Calculated properties

Formula; Space group; System; Method; Remark; Result
ScAuGa; P63/mmc; -; r²SCAN; -; volume 18 Å³/atom
La5Ag2In; I4/mcm, tetragonal; neutral La vacancy (14-fold site), 32-atom cell, from the pure elements; r²SCAN; -; ΔE_f 1.3 eV
PdGeS; Pca21; neutral S vacancy, 24-atom cell, from the pure elements; r²SCAN; -; ΔE_f 2.3 eV
Mo2BC; Cmcm; P substituting for C, 1 in 8; HSE06; -; electronic DOS in a window of about ±0.4 eV centered on the Fermi energy 0.284 states/eV per atom
Mn4FePtNi4; -; (110) film, about 9 Å thick (on the ordered crystal's own axes), with Co for the outermost Mn; r²SCAN; -; total magnetic moment per atom 2.1 μB/atom
Rh2In2Sn(101) surface; P4/mbm, tetragonal; 11.4 Å film; HSE06; doubtful: it includes the strain energy of another functional's geometry; γ_surf 1.2 J/m²
Nb2C (niobium hemicarbide); P-3m1, trigonal; -; BLYP; doubtful; average v_F 2.697 10⁵ m/s
MgPtPd4(010) surface; Cmmm, orthorhombic; 5.8 Å film; SOGGA; doubtful: it includes the strain energy of another functional's geometry; γ_surf 2.0 J/m²
AsS2; C2; sheet, 2 layers; HSE06+D3; doubtful: the cells may differ in a second way, such as a distortion that only some of them made, so their differences needn't come from the stated change; EA 3.2 eV
Ca6Mg5Al; C2/m; Mn substituting for Mg (site 1 of 3), 1 in 10; rev-vdW-DF2; doubtful: it includes the strain energy of another functional's geometry; ΔE_sub 1.6 eV
Y3Sn7(100) surface; Cmmm, orthorhombic; 6.5 Å film; r²SCAN; doubtful: the cells may differ in a second way, such as a distortion that only some of them made, so their differences needn't come from the stated change; mean nearest-neighbour distance 3.089 Å
Ag3Zn3Al; P63/m; (0001) surface, 6.7 Å film; r²SCAN; doubtful; electronic DOS in a window of about ±0.2 eV centered on the Fermi energy 0.331 states/eV per atom